trigonal InMnGaCl6 [P312], ↑↓↑↓ spin stacking of (10-11) planes by HSE06 (remark: doubtful: it includes the strain energy of another functional's geometry) => energy referenced to the solution from a ferromagnetic initial guess 0.25 meV per Mn atom
Sc5MnPd4 [P4/mmm], spins alternating (001) planes by MS0 (remark: doubtful: it includes the strain energy of another functional's geometry) => energy referenced to the solution from a ferromagnetic initial guess -37.50 meV per Mn atom
tetragonal LaMnNP [P4/nmm], ↑↓↑↓ spin stacking of (110) planes by LDA (remark: doubtful: it includes the strain energy of another functional's geometry) => energy referenced to the solution from a ferromagnetic initial guess -47.89 meV per Mn atom
LaMnAl6 [P4/mmm], spins alternating (001) planes by MS-B86bl (remark: doubtful: it includes the strain energy of another functional's geometry) => energy referenced to the solution from a ferromagnetic initial guess 18.74 meV per Mn atom
orthorhombic MnW5 [Cmmm], spin polarisation off by r2SCAN (remark: doubtful: it includes the strain energy of another functional's geometry) => energy referenced to the solution from a ferromagnetic initial guess 354.1 meV per Mn atom
Mn2PdAl3 [P4/mmm], spins alternating (100) planes by r2SCAN (remark: doubtful: it includes the strain energy of another functional's geometry) => energy referenced to the solution from a ferromagnetic initial guess 80.46 meV per Mn atom
trigonal MnPdPtO6 [P-31c], spin polarisation off by SCAN+rVV10 => energy referenced to the solution from a ferromagnetic initial guess 2464 meV per Mn atom
trigonal HgMn3Se3Te [P3m1], ↑↓↑↓ spin stacking of (11-20) planes by LDA (remark: doubtful: it includes the strain energy of another functional's geometry) => energy referenced to the solution from a ferromagnetic initial guess -173.6 meV per Mn atom